First-principles data

According to ωB97M-V//r2SCAN+rVV10, the etch step Cl2(g) → Cl (on 1 Al) + Cl (on 1 O), with the surface's O-Al formed (Cl2 breaking its Cl-Cl bond) on bare alpha-Al$_2$O$_3$(0001) (simulation cell with a 1.37 nm² cross-section parallel to the surface) (remark: not checked against measurements) has an activation barrier (from the adsorbed state) of 0.43 eV, a transition-state energy (relative to the separated reactants) of 0.06 eV and a reverse barrier of 0.97 eV.
According to rev-vdW-DF2//r2SCAN+rVV10, the reaction CH3* + H* → CH4(g) (recombinative desorption) at facing atoms of two dimer rows (Si-CH3 and Si-H) on otherwise H-terminated Si(001)-(2×1) (calculated in a cell of 2.36 square nanometers) (remark: r2SCAN+rVV10 missed its lab check on barriers) has an activation barrier of 2.66 eV and a reverse barrier (from the adsorbed products) of 0.67 eV.